DFT results

Fm-3m Au(111) on I41md NbP(101), fit 3 by r²SCAN+rVV10 => work of separation 2.51 J/m², shortest distance across 2.40 Å, contact potential 0.790 eV
Ba₃TiO₅ (R3c) by DD-r²SCANH with spin-orbit coupling => calculated band gap 5.6 eV
Pnma SrGd2O4(001) on P42/mnm SnO2(110) by r²SCAN+rVV10 => work of separation 1.15 J/m², shortest distance across 2.04 Å, interface dipole -0.623 eV
Pnma GdScO3(110) on R-3 MnTiO3(01-12) by r²SCAN+rVV10 => work of separation 1.90 J/m², shortest distance across 1.88 Å, interface dipole -1.69 eV
Xe(111) [Fm3̄m]/NiPS₃(001) [C2/m] heterointerface by r²SCAN+rVV10 with HSE06 band edges => valence offset (film less substrate) -1.21 eV, conduction offset (film less substrate) 2.76 eV
Al₂O₃(011̄2) [R3̄c] deposited on Ca₂Al₂O₅(010) [Ima2] by r²SCAN+rVV10 => work of separation 1.97 J/m², shortest distance across 1.77 Å, interface dipole 0.225 eV
SiSn (Sn content 12.5%)/Si interface grown on Si₀.₇₁₈₇₅Ge₀.₂₈₁₂₅(001) by HSE06 with spin–orbit coupling => electron barrier from the first layer into the second -0.144 eV, hole barrier from the first layer into the second 0.347 eV, calculated first layer's gap 0.736 eV, calculated second layer's gap 0.940 eV
tellurium trioxide (TeO₃) (Cmcm), carriers: electrons by HSE06 with spin-orbit coupling where it matters, at 300 K => density-of-states mass of the electrons in HSE06 0.57 mₑ
NiSi on ZnS(001) by r²SCAN with HSE06 band edges (remark: this method failed a lab check: a barrier's change between two contacts on one III–V crystal; this method failed a lab check: a barrier's change between two nitrides or other such compounds on Si or Ge) => electron barrier 1.46 eV, hole barrier 1.89 eV
SiS₂(010) [Ibam]/CaF₂(110) [Fm3̄m] heterointerface by r²SCAN+rVV10 with HSE06 band edges => valence offset (film less substrate) 2.00 eV, conduction offset (film less substrate) -3.62 eV
WSTe/ZrS₂ heterobilayer by r²SCAN+rVV10 with HSE06 band edges (remark: unreliable, as it has next to no gap) => electron barrier from the lower sheet into the upper 1.45 eV
Pnma Sr2Ge(001) on Pnma Sr2Sn(001) by r²SCAN+rVV10 with HSE06 band edges => valence offset (film less substrate) -0.327 eV, conduction offset (film less substrate) -0.0717 eV
NaI(100) [Fm3̄m]/SnO₂(100) [P4₂/mnm] heterointerface by r²SCAN+rVV10 with HSE06 band edges => valence offset (film less substrate) 2.83 eV, conduction offset (film less substrate) 4.45 eV
I41/amd MoB(001) on Fm-3m SnF3(100) by r²SCAN+rVV10 => shortest distance across 2.22 Å, interface dipole -0.255 eV
CaSnO₃/La₀.₅Y₀.₅LuO₃ interface grown on PrScO₃(001) by a dielectric-dependent hybrid with spin–orbit coupling (remark: this method failed a lab check: barrier for electrons) => electron barrier from the first layer into the second 3.24 eV
SrO(100) [Fm3̄m]/ZnP₂(001) [P4₃2₁2] heterointerface, coincidence cell 2 by r²SCAN+rVV10 with HSE06 band edges => valence offset (film less substrate) -0.966 eV, conduction offset (film less substrate) 1.68 eV
Fm-3m RbF(100) on Pm-3m ScF3(100) by r²SCAN+rVV10 with HSE06 band edges => valence offset (film less substrate) 2.44 eV, conduction offset (film less substrate) 1.39 eV
MgAl2Se4 on MoTe2 by r²SCAN+rVV10 => binding energy 14.0 meV/Å², spacing 3.80 Å, interface dipole -0.0639 eV
CaF₂(110) [Fm3̄m]/ScAlN₂(010) [Pmc2₁] [wurtzite (10-10)] heterointerface, coincidence cell 3 by r²SCAN+rVV10 with HSE06 band edges => valence offset (film less substrate) -5.18 eV, conduction offset (film less substrate) 0.106 eV
TmNi₂RuBe₂(131) (Cmmm), without spin polarization by r2SCAN meta-GGA => work function 4.2 eV
CaSe(100) [Fm3̄m]/Li₂Se(111) [Fm3̄m] heterointerface by r²SCAN+rVV10 with HSE06 band edges => valence offset (film less substrate) 0.116 eV, conduction offset (film less substrate) -0.715 eV
KBr(110) [Fm3̄m]/Rb₂S₅(001) [P2₁2₁2₁] heterointerface, coincidence cell 2 by r²SCAN+rVV10 with HSE06 band edges => valence offset (film less substrate) -1.39 eV, conduction offset (film less substrate) 1.37 eV
ZrO₂(100) [P4₂/nmc] deposited on C(110) [Fd3̄m], coincidence cell 3 by r²SCAN+rVV10 => shortest distance across 1.49 Å
ZrO₂(100) [P4₂/nmc] deposited on InP(110) [F4̄3m] by r²SCAN+rVV10 => work of separation 0.698 J/m², shortest distance across 2.03 Å, interface dipole -2.03 eV